First-principles data

## bixbyite In2O3 (Ia-3), Ti on In's site next to interstitial O, charge +2, spin 1/2, on the In site with 6 O at a mean 2.19 Å, about C1 symmetry, nucleus: In with 6 O at 2.09 to 2.27 Å, 2.27 Å from the atom with the most spin
HSE06 results
remark: the isotropic part lacks core polarization
Fermi contact hyperfine parameter a of ¹¹⁵In: -19.6 MHz
anisotropic ¹¹⁵In hyperfine interaction constant b (A∥ = a + 2b): 0.68 MHz